compound, symmetry, system, method, result
europium thioaluminate, Cccm, calculated at 300 K, r2SCAN meta-GGA, "κ-weighted median phonon group velocity for transport along the least conductive direction 1.8 km/s; median τ_ph (heat carriers, lowest-κ direction) 15 ps"
TlNi2S2, I4/mmm, -, r2SCAN meta-GGA, phonon free energy at 50 K 28 meV/atom; phonon free energy at 100 K 22 meV/atom; phonon free energy at 200 K -3 meV/atom; phonon free energy at 298 K -38 meV/atom; phonon free energy at 600 K -189 meV/atom; phonon free energy at 1000 K -449 meV/atom
colquiriite-type LiSAF, -, calculated at 300 K, r2SCAN meta-GGA, 50% thermal conductivity accumulation frequency at 100 nm grain size 60 cm^-1; 90% thermal conductivity accumulation frequency at 100 nm grain size 159 cm^-1
BaNbVO6, P3, -, HSE06 hybrid DFT, high-frequency dielectric constant ε_∞ 3.99; real part of the refractive index 2.00; n_max − n_min 0.346; normal-incidence reflectivity from ε_∞ 0.111; electronic polarizability volume 15.9 Å³ per formula unit